DFT results

* interstitial Cl in non-crystalline Ga2O3, charge -1, as a chloride ion, with Cl bonded to Ga at 2.36 Å, Ga at 2.46 Å, Ga at 2.59 Å: r²SCAN (remark: a learned potential made the glass) highest harmonic wavenumber of the defect with the host atoms frozen 278 cm^-1, net atomic charge of that Cl from Bader analysis -0.66 e
* cubic TlHg (No. 221), r2SCAN lattice parameters and atomic positions: r2SCAN with spin–orbit coupling ρ₀λ figure of merit in the constant-mean-free-path approximation 9.03 ×10⁻¹⁶ Ω m²
* hydroxylated α-Al2O3(0001) surface with 15.3 bridging OH groups per nm², band of the torsion of CH3 bonded to Si (3 modes per cell) at the reacting site after the step O-H* + SiMe2(NMe2)2 → O-SiMe2(NMe2)* + HNMe2, simulation cell of 1.4 nm²: r2SCAN+rVV10 (remark: not checked against measurements; the product may have lower forms; less sure, as it couples to atoms that were held) IR band intensity per simulation cell (electric field along the surface normal) 3.5 km/mol
* gas-phase reaction BMe3(NH2Me) → BMe3 + MeNH2: ωB97M-V//PBE0-D3(BJ) (remark: this method missed its lab check) bond dissociation enthalpy (BDE) at 298 K 72.9 kJ/mol, ΔrG (298 K, 1 bar) 17 kJ/mol, ΔrG (500 K, 1 bar) -19 kJ/mol, ΔrG (700 K, 1 bar) -53 kJ/mol